Computed values

[r²SCAN on HSE06 geometries] ZrSiO4 in I41/amd, La on Zr's site next to Y on Zr's site, charge 0, spin 1, about C1 symmetry, nucleus: O with 1 Si at 1.62 Å, 1 Zr at 2.17 Å and 1 Y at 2.62 Å, 6.99 Å from the atom with the most spin (remark: the defect's images may have set the spin's place): ¹⁷O quadrupole coupling constant = -6.15 MHz, site spin magnetisation (Voronoi-cell integration) = 0.383 electrons
[optB88-vdW//rev-vdW-DF2] reaction Ni(CH3CH(CH2)CH3)(tmeda)Cl* → Ni(CH3C(CH2)CH3)(tmeda)Cl* + H* on Al-terminated Ni2Al3(10-11), tmeda: tetramethylethylenediamine (remark: this method puts whole depositions too far uphill; a pose with a barely broken bond is lower): reaction energy for separately adsorbed reactants and products = -0.16 eV
[ωB97X-D3(BJ)] reactant complex of the gas-phase protolysis Nb((CH3)3CN)(N(CH3)2)3 + H2O2 → Nb((CH3)3CN)(N(CH3)2)2(OOH) + HN(CH3)2, spin singlet: entropy relative to the separated reactants at 298 K and 1 bar = -154.2 J/(mol K), Hirshfeld charge of the first reactant fragment = 0.12 e
[ωB97M-V/C-PCM//B3LYP-D4] aqueous cleavage of the Ge-Si bond of Ge(OH)-Si at a corner of a ten-atom cage cut from silicon and capped with H, as on a (111) face, with Si elsewhere (a cluster model of SiGe) by OH⁻, 3 additional explicit water molecules, 1 M etchant, associative mechanism (remark: this method missed its lab check; no saddle was found, so a constrained structure stands in for it): Gibbs free energy of TS2 (Ge–Si bond cleavage) relative to the separated reactants at 25 °C = 67.3 kJ/mol
[harmonic transition-state theory on optB88-vdW//rev-vdW-DF2] SiHCl3(ads) → SiCl3(ads) + H(ads) on NbSi2(10-12) (Si termination, Cl precoverage 9.1 nm⁻²), lateral cell area: 1.53 nm² (remark: the same calculation in rev-vdW-DF2 missed its lab check on clean surfaces' barriers; the layer has a lower arrangement that the search missed; the surface itself rearranges; counts from the reactant's rearranged layer; the top may be too high, as its layer is in a higher form than the reactant's; the search may have missed a lower arrangement of the layer; may include a further rebuilding of the surface; may be too fast, as any rise to the separated fragments isn't counted): log10 of the unblocked reaction probability per gas-surface encounter at 300 °C (no blocking by the layer) = -15.9
[ωB97M-V//ωB97X-D3(BJ)] gaseous MnCp(CO)(PF3), name: carbonyl(cyclopentadienyl)(trifluorophosphine)manganese: Mn 3d character of the excess-electron orbital in the relaxed anion = 46 %, C 2p character of the excess-electron orbital in the relaxed anion = 25 %, O 2p character of the excess-electron orbital in the relaxed anion = 14 %, P 3p character of the excess-electron orbital in the relaxed anion = 8 %, added-electron orbital character not attributable to occupied free-atom shells (geometry-optimized anion) = 5 %, RMS radius of the excess-electron orbital in the relaxed anion = 1.7 Å
[ωB97M-V//ωB97X-D3(BJ)] the gas-phase dissociative electron attachment e⁻ + Zr(vinyl)(NMe2)3 → Zr(NMe2)3⁻ + C2H3 (remark: not checked against measurements): thermochemical threshold Eth(0 K) = 3.53 eV
[RPBE//r²SCAN+rVV10] β-Si3N4(0001) with 6.0 NH2 and 6.0 NH per nm², reaction N-H* + N-SiHCl2* → (N)2SiHCl* + HCl (later ligand exchange; following N-H* + SiHCl3 → N-SiHCl2* + HCl; the grafted Si is bonded to one NH of the surface), 1.50 nm² cell (remark: r2SCAN+rVV10 missed its lab check on barriers; a higher saddle may lie on the way; the path ends above the lowest product, and the step's own rise may be far lower; the saddle covers only a later part of the step): overall reaction barrier, maximum energy rise from any state to a subsequent state, including product desorption = 1.64 eV
[(RPA+rSE)@PBEsol//r²SCAN+rVV10] GaAs(110) surface carrying 26.6 adsorbed oxygen atoms per nm², with no adsorbates beforehand, reaction H2O(g) → O(surface) + H2(g), A = 1.35 nm² per surface cell (remark: r2SCAN+rVV10 missed its lab check on metals; a rebuilt layer, which a real surface needn't reach): ΔEr averaged over coverage from 0 to this value = -0.28 eV
[PBEsol on HSE06 geometries] anatase TiO2, chromium on the titanium site, charge +1, spin 1/2, about Cs symmetry, nucleus: Ti with 6 O at 1.87 to 2.02 Å, 3.0 Å from the atom with the most spin, mean of 2 alike: site spin magnetisation (Voronoi-cell integration) = 0.011 electrons
[PBEsol (partly with r²SCAN force constants) + T-matrix and Boltzmann transport] zinc-blende BP in F-43m, interstitial As, charge +1, no free-carrier scattering, 1e20 defects/cm³ (remark: the same calculation in r2SCAN missed its lab check on dopants that give free carriers; from a small supercell, whose images affect the defect strongly): average phonon-defect relaxation rate 1/τ at 1.5 THz, force-constant change only = 0.24 ns⁻¹, average phonon-defect relaxation rate 1/τ at 2 THz, force-constant change only = 0.84 ns⁻¹, average phonon-defect relaxation rate 1/τ at 3 THz, force-constant change only = 6.7 ns⁻¹, average phonon-defect relaxation rate 1/τ at 4 THz, force-constant change only = 66 ns⁻¹, average phonon-defect relaxation rate 1/τ at 6 THz, force-constant change only = 160 ns⁻¹, average phonon-defect relaxation rate 1/τ at 8 THz, force-constant change only = 120 ns⁻¹
[HSE06-D3//r²SCAN+rVV10] RuCp2 adsorbed on bare α-Al2O3(1-102), non-dissociative adsorption, θ = 0.82 nm⁻² (remark: not checked against measurements): adsorption energy (negative if bound) = -0.98 eV
[DFT (r2SCAN)] Ta2N in P-31m, vacancy-assisted vanadium migration, substituting for Ta, as a complex with a vacant Ta site (remark: this method missed its lab check): activation energy of diffusion at a fixed vacancy concentration = 3.39 eV
[DFT (r2SCAN)] amorphous In-Zn mixed oxide with a molar In-to-Zn ratio of 1:2, Zn atom (with a share of the trapped electrons; neighbours O at 1.96, 1.99 and 2.02 Å; nearest metal Zn at 2.49 Å; 4.01 Å from the defect) at interstitial H (charge -1; as a hydroxyl; nearest metals Zn at 2.5 Å, Zn at 2.6 Å, Zn at 2.6 Å, In at 2.7 Å and In at 2.7 Å) (remark: such values missed their lab check; a learned potential made the glass; it may ionize in a larger cell; metals trap two of the electrons, and in HSE06 such forms are almost never as stable as charge +1; includes a lasting rearrangement of the glass): zinc-67 quadrupolar coupling C_Q = -14.8 MHz, quadrupolar asymmetry = 0.74
[r²SCAN on HSE06 geometries] argutite (GeO2), mercury on the germanium site, charge -1, spin 1/2, about D2h symmetry, nucleus: Ge with 6 O at 1.86 to 1.91 Å, 5.77 Å from the atom with the most spin, mean of 2 alike: site spin magnetisation (Voronoi-cell integration) = 0.000 electrons
[r²SCAN+rVV10] otherwise H-covered Si(110), band of the rock of CH3 bonded to Si (mixed with the rock of CH3 bonded to Ga; 2 modes per cell) at the reacting site after the step Ga(CH3)3(g) → Ga(CH3)2* + CH3* (at two bonded surface atoms (bare Si and bare Si)), 1.3 nm² cell (remark: the product may have lower forms): lower end of the band's harmonic frequency range = 775 cm⁻¹, harmonic frequency ω of the band's highest-frequency mode = 779 cm⁻¹
[HISS] oxygen vacancy near the GeO2/Ge(001) interface, 2.1 Å into the amorphous GeO2 from interface 1, total charge 0, reaction: Ge-Ge + HF → Ge-F + H-Ge (remark: one path at one site in one model; the reactants have a lower arrangement; not checked against measurements): forward energy barrier = 2.35 eV, ΔE = E_final − E_initial = 0.58 eV
[DFT (r2SCAN)] amorphous Ga-Zn oxide (Ga:Zn = 2:1), Ga atom (bonded to 4 O; 3.14 Å from the defect) at interstitial H (charge -1; as a hydroxyl; nearest metals Zn at 2.3 Å, Ga at 2.5 Å, Ga at 3.1 Å, Zn at 3.4 Å and Ga at 3.4 Å) (remark: such values missed their lab check; a learned potential made the glass; metals trap two of the electrons): C_Q (e²qQ/h) of ⁷¹Ga = -18.7 MHz, quadrupolar asymmetry = 0.03
[rev-vdW-DF2] [CH3][N]1[Si]2[N]([CH3])[C]12[CH3]* → cyclo[C(CH3)N(CH3)SiN(CH3)]* on cobalt (0001) (remark: an earlier saddle may be higher; further bonds break past the saddle): dTS(Si-C), breaking bond = 2.57 Å, imaginary frequency of the transition state (magnitude, rigid slab) = 135 cm⁻¹, net Bader charge of the adsorbate at the transition state = -0.21 e, ZPE(TS) − ZPE(reactant state) = -0.03 eV
[BEEF-vdW on rev-vdW-DF2 geometries] bare Al(111) surface, ordered monolayer of the phosphonic acid C12H27O3P (R-PO(OH)2 → RPO3* + H2, R = dodecyl), 4.84 molecules/nm², 1 per cell (remark: not checked against measurements; a thicker slab binds a little more weakly; the molecules pull a cation off the surface, and may etch it): reaction energy per molecule relative to the uncoated surface and gas-phase molecules (negative = favorable) = -4.37 eV
[DD-r²SCAN] HfZrO4 in Pc, tantalum on the hafnium site, total magnetic moment 0 μB for q = +1 and 1 μB for q = 0 (remark: the carrier changes its orbital on the way; from an extrapolated curve; such barriers missed their lab check, and real ones can be far lower): classical electron capture barrier at charge +1 from the configuration coordinate diagram = 0.05 eV
[r²SCAN with HSE06 band edges] rhombohedral perovskite LaAlO3, interstitial phosphorus (remark: a lower state may be missing; such peaks were too low in GaN): emission peak energy for radiative hole capture in charge state +1 = 1.84 eV
[RPBE//r²SCAN+rVV10] diamond(111) with one H on each top C atom, etch step (*C)3CH + H(g) → (*C)2CH2 + *C• (H• breaking the C-C back bond), 0.88 nm² slab model (remark: not checked against measurements): binding energy of the reactant to the surface (negative if bound) = 0.07 eV, reaction energy from separated reactants to product = 1.77 eV
[hybrid DFT (HSE06)] HfO2 in Pca21, pair made of magnesium on the hafnium site and silicon on the hafnium site, charge -1, spin 1/2, about C1 symmetry, nucleus: Mg with 6 O at 2.03 to 2.40 Å, part of the defect, 2.84 Å from the atom with the most spin (remark: this charge is never the stable one; the electron may be partly the host's own; the isotropic part lacks core polarization): ²⁵Mg isotropic hyperfine coupling constant = 0.54 MHz, ²⁵Mg axial hyperfine parameter b (A∥ = a + 2b) = -0.16 MHz
[DFT (r2SCAN)] amorphous phase of In-Ga-Zn-O with 2:1:2 cation stoichiometry, In atom (bonded to 5 O; to 4 O without the defect; 3.13 Å from the defect) at an O vacancy (charge +2; the missing O was bonded to 1 In, 1 Ga and 2 Zn; nearest metals Ga at 2.1 Å, Zn at 2.4 Å, In at 2.6 Å, Zn at 2.8 Å and In at 3.1 Å) (remark: such values missed their lab check, which had only other elements; a learned potential made the glass; includes a lasting rearrangement of the glass): ¹¹⁵In C_Q = 192 MHz, quadrupolar asymmetry = 0.45
[harmonic transition-state theory on optB88-vdW//rev-vdW-DF2] reaction Mo(CH2CHCH2)Cp(CO)2* → Mo(CH2CHCH2)(CO)2* + (Cp)* on Mo(321) precovered with 1.8 (Cp) per nm², lateral cell area: 1.67 nm² (remark: the same calculation in rev-vdW-DF2 missed its lab check on clean surfaces' barriers; the barrier may be far too high, as the path may not begin at the reactant's lowest pose; a lower path, on which other bonds change too, may exist; only an estimate, as no saddle converged; may be too fast, as any rise to the separated fragments isn't counted): log10 of the unblocked reaction probability per gas-surface encounter at 300 °C (no blocking by the layer) = -4.0
[r²SCAN-D4//ωB97X-D3(BJ)] the gas-phase dissociative ionization e⁻ + NbCl5(py) → NbCl5⁺ + pyridine + 2 e⁻, py: pyridine (remark: not checked against measurements): thermochemical threshold Eth(0 K) = 11.11 eV
[HSE06 on r²SCAN+rVV10 geometries] Sn-alloyed polar Pca2₁ ZrO2 with Sn on 6.25% of cation sites, (111) layer biaxially strained by -2%, one Zr30Sn2O64 quasirandom cell, no configurational averaging (remark: not checked against measurements): calculated electronic band gap (counting any defect levels) = 5.4 eV
[DFT (r2SCAN)] diffusion of the pair of substitutional Ge and a vacancy on Al sites along the Σ5 (310)[001] symmetric tilt grain boundary in L12 Al3Sc (remark: not checked against measurements): ΔE_seg (reference: same defect in bulk Al3Sc, negative = segregation favored) = -1.65 eV
[HSE06 on r²SCAN geometries] chlorine-doped cubic SrTiO3 (space group Pm-3m), 2.08% O-site substitution, 1.0×10²¹ cm⁻³, non-SOC calculation, ordered array of neutral impurities, host at its undoped r2SCAN lattice constants (remark: this method missed its lab check; forms that distort the whole host were lower): electron optical mass (pristine host, rigid-band model, same carrier concentration) = 0.692 m₀, unscreened plasmon energy of the undoped host at matched electron density in the rigid-band approximation (RBA) = 1.45 eV
[hybrid DFT (HSE06)] ZnO, pair made of silver on the zinc site and lithium on the zinc site, charge 0, spin 1, about Cs symmetry, nucleus: O with 3 Zn at 2.01 to 2.02 Å and 1 Ag at 2.10 Å, 2.1 Å from the atom with the most spin: isotropic hyperfine interaction with the oxygen-17 nucleus = -24.7 MHz, anisotropic part b of the ¹⁷O hyperfine interaction (A∥ = a_iso + 2b) = -31.1 MHz, ¹⁷O quadrupole coupling constant = -7.33 MHz, η_EFG = 0.08, site spin magnetisation (Voronoi-cell integration) = 0.400 electrons, PAW-sphere s spin population of the atom = 0.009 electrons
[r²SCAN-D4//ωB97X-D3(BJ)] gas-phase ion-pair formation e⁻ + Mo(CO)4(py) → Mo(CO)3(py)⁻ + CO⁺ + e⁻, py: pyridine (remark: not checked against measurements): thermochemical threshold Eth(0 K) = 13.95 eV